Simulation summary

VCr2Cu in Cmme was studied in DFT-r2SCAN, where its crystal density equals 7.16 g/cm^3, its E_compound − E_competing phases equals 36 meV per atom, its E_coh equals 3.85 eV/atom and its N(EF) equals 0.44 per eV per atom.
Within DFT-r2SCAN, AuBO2 in I-4m2 is found to have a crystal density of 9.94 g/cm^3, an E_compound − E_competing phases of 282 meV per atom and an E_coh of 5.16 eV/atom.
Within DFT-r2SCAN, MgAlNbWN4 in P3m1 is found to have a crystal density of 7.79 g/cm^3, an E_compound − E_competing phases of 94 meV per atom, an E_coh of 6.04 eV/atom and a N(EF) of 0.03 per eV per atom.
Within r2SCAN+rVV10, Bi4O2(SO4)S3 in P-1 is found to have a crystal density of 6.20 g/cm^3, an E_compound − E_competing phases of 74 meV per atom and an E_coh of 3.91 eV/atom.
Na2Li4Ti4Te9 in P3m1 was studied in DFT-r2SCAN, where its crystal density equals 4.90 g/cm^3, its E_compound − E_competing phases equals 52 meV per atom, its E_coh equals 3.47 eV/atom and its N(EF) equals 0.32 per eV per atom.
Within DFT-r2SCAN, MgMnGe in P4/nmm is found to have a crystal density of 4.79 g/cm^3, an E_compound − E_competing phases of -36 meV per atom, an E_coh of 3.24 eV/atom and a N(EF) of 0.29 per eV per atom.
Within DFT-r2SCAN, zirconium monogermanide (ZrGe) in Cmcm is found to have a crystal density of 7.25 g/cm^3, an E_coh of 5.65 eV/atom and a N(EF) of 0.293 per eV per atom.
BiAlO3 in P-1 was studied in DFT-r2SCAN, where its crystal density equals 6.29 g/cm^3, its E_compound − E_competing phases equals 89 meV per atom and its E_coh equals 5.09 eV/atom. Measurements on BiAlO3 (perovskite, R3c) find a density of 8.201 g/cm³ (from unit-cell volume).
Within DFT-r2SCAN, KLaAg6Sc3NbO12 in P312 is found to have a crystal density of 5.59 g/cm^3 and an E_coh of 5.28 eV/atom.
NaFe4In5Mo6O32 in P1 was studied in r2SCAN+U, where its crystal density equals 5.63 g/cm^3, its E_compound − E_competing phases equals 83 meV per atom and its N(EF) equals 0.03 per eV per atom.
Within r2SCAN+rVV10, HfSn2O6 in Pbcn is found to have a crystal density of 7.92 g/cm^3, an E_compound − E_competing phases of 25 meV per atom and an E_coh of 5.98 eV/atom.
Within r2SCAN+D4, Bi2PoTeS in P21/m is found to have a crystal density of 7.98 g/cm^3 and an E_compound − E_competing phases of -2 meV per atom.
Bi2MnSnS6 in C2/m was studied in r2SCAN+rVV10, where its crystal density equals 5.46 g/cm^3, its E_compound − E_competing phases equals 30 meV per atom and its E_coh equals 3.62 eV/atom.
FeGeF7 in C2221 was studied in r2SCAN+U+rVV10, where its crystal density equals 4.16 g/cm^3 and its E_compound − E_competing phases equals 3 meV per atom.
Within r2SCAN+U, BaVF4 in Cmc21 is found to have a crystal density of 4.72 g/cm^3 and an E_compound − E_competing phases of -2 meV per atom.
LiTmTa5 in P6_3/mmc was studied in DFT-r2SCAN, where its crystal density equals 13.73 g/cm^3, its E_compound − E_competing phases equals 296 meV per atom and its N(EF) equals 0.76 per eV per atom.
Within DFT-r2SCAN, BaNb2Ni in Amm2 is found to have a crystal density of 5.27 g/cm^3, an E_compound − E_competing phases of 38 meV per atom, an E_coh of 4.98 eV/atom and a N(EF) of 0.93 per eV per atom.
Within DFT-r2SCAN, Nb3Ag5 in P-1 is found to have a crystal density of 9.67 g/cm^3, an E_compound − E_competing phases of 21 meV per atom, an E_coh of 4.18 eV/atom and a N(EF) of 0.65 per eV per atom.
Within DFT-r2SCAN, Ni4PdPt in P4/mmm is found to have a crystal density of 12.13 g/cm^3, an E_coh of 4.77 eV/atom and a N(EF) of 1.26 per eV per atom.
Within DFT-r2SCAN, K2NaScO3 in Cmme is found to have a crystal density of 2.59 g/cm^3, an E_compound − E_competing phases of 25 meV per atom and an E_coh of 4.46 eV/atom.
TmTe in P-6m2 was studied in DFT-r2SCAN, where its crystal density equals 8.75 g/cm^3, its E_compound − E_competing phases equals 2 meV per atom and its N(EF) equals 0.29 per eV per atom.
Within DFT-r2SCAN, Zr2CrB2 in P4/mbm is found to have a crystal density of 6.38 g/cm^3, an E_coh of 5.98 eV/atom and a N(EF) of 0.507 per eV per atom.
Within r2SCAN+rVV10, (ClO2F)(ClOF3) in Pnma is found to have a crystal density of 2.45 g/cm^3, an E_compound − E_competing phases of 19 meV per atom and an E_coh of 2.09 eV/atom.
NH4Mo2F13 in P1 was studied in r2SCAN+rVV10, where its crystal density equals 3.35 g/cm^3, its E_compound − E_competing phases equals 17 meV per atom and its E_coh equals 4.06 eV/atom.
Within r2SCAN+rVV10, LaAl3Te6 in C2/c is found to have a crystal density of 4.94 g/cm^3, an E_compound − E_competing phases of 10 meV per atom and an E_coh of 3.90 eV/atom.
Within r2SCAN+U, CoRuBO5 in P4/nmm is found to have a crystal density of 4.42 g/cm^3 and an E_compound − E_competing phases of 212 meV per atom.
Within r2SCAN+U, LaAgRuO4 in P1 is found to have a crystal density of 7.10 g/cm^3, an E_compound − E_competing phases of 39 meV per atom and a N(EF) of 0.05 per eV per atom.
Be3Sb2P4 in P2221 was studied in r2SCAN+rVV10, where its crystal density equals 3.72 g/cm^3, its E_compound − E_competing phases equals 88 meV per atom, its E_coh equals 3.70 eV/atom and its N(EF) equals 0.02 per eV per atom.
TiRuS3 in Pm was studied in r2SCAN+rVV10, where its crystal density equals 4.92 g/cm^3, its E_compound − E_competing phases equals 21 meV per atom and its E_coh equals 5.31 eV/atom.
vanadia (V2O5) in F-43m was studied in r2SCAN+rVV10, where its crystal density equals 3.22 g/cm^3 and its E_coh equals 5.66 eV/atom. In experiments on V2O5 (Pmmn), the cohesive energy is 5.68 eV per atom (atomization enthalpy at 298 K, from measured heats, thermochemical cycle). In experiments on V2O5 (orthorhombic, Pmmn), the density is 3.35 g/cm³ (theoretical density).
K4Ag18Te11 in Fm-3m was studied in r2SCAN+rVV10, where its crystal density equals 7.14 g/cm^3, its E_compound − E_competing phases equals -9 meV per atom, its E_coh equals 3.02 eV/atom and its N(EF) equals 0.02 per eV per atom.
Within r2SCAN+rVV10, ReBr2Cl2 in Fdd2 is found to have a crystal density of 5.47 g/cm^3 and an E_coh of 3.32 eV/atom.